First-principles data

Compound & Symmetry & System & Method & Remark & Result \\
\hline
NbW3S2Se6 & P1 & neutral W vacancy (site 1 of 3), 24-atom cell & PBE+D3(BJ) & - & electronic DOS in a window of about ±0.4 eV centered on the Fermi energy 0.466 states/eV per atom \\
monoclinic HgMg$_{5}$S$_{4}$Se$_{2}$ & Cm, monoclinic & - & HSE06+D3(BJ)-ATM & - & calculated energy band gap 2.53 eV \\
tetragonal ordered Cd$_{0.5}$Hg$_{0.5}$Te & P$\bar{4}$m2, tetragonal & - & DFT-PBE & - & a-axis length 4.696 Å; c 6.640 Å \\
AlGa3N4 & P-43m & - & GFN1-xTB (tight binding) & - & H$_{V}$ (empirical estimate) 8.029 GPa; polycrystalline P-wave velocity 5.955 km/s; polycrystalline shear wave velocity 3.344 km/s; Debye temperature derived from elastic moduli 474.2 K \\
Pb2Ge2SSe2Te & - & sheet & HSE06@PBE & doubtful & valence band maximum below the vacuum level 4.65 eV \\
Ti3AlC2 & P63/mmc & - & DFT-PBEsol & - & electronic DOS in a window of about ±0.4 eV centered on the Fermi energy 0.328 states/eV per atom \\
trigonal In$_{2}$AlSb$_{3}$ & P3m1, trigonal & Mg$_{\mathrm{In}}$ (site 4 of 4), sublattice concentration 1/12 & DFT-PBEsol & - & substitution energy -0.06 eV \\
perovskite KNiF3 & Pm-3m & neutral F vacancy, 40-atom cell & r2SCAN+rVV10 & - & total magnetization of the cell 1 μB; maximum local spin moment 1.674 μB \\
orthorhombic LaSeBr & Pnma, orthorhombic & - & PET-MAD-S 1.6 (machine-learned potential) & - & lowest ω$_{opt}$(Γ) (< 0 if imaginary) 28.89 cm^-1 \\
orthorhombic osmium diantimonide (OsSb$_{2}$) & Pnnm, orthorhombic & (100) facet, d$_{slab}$ = 14.9 Å & DFT-HSE06 & doubtful & vacuum work function 4.74 eV \\
orthorhombic Nb$_{2}$VSn(010) slab & Ama2, orthorhombic & d$_{slab}$ = 3.7 Å & DFT-r2SCAN & - & vacuum work function 4.73 eV \\
O3-type sodium chromium disulfide(11$\bar{2}$0) slab & - & d$_{slab}$ = 8.8 Å & r2SCAN+rVV10 & doubtful: it includes the strain energy of another functional's geometry & surface formation energy 1.12 J m-2 \\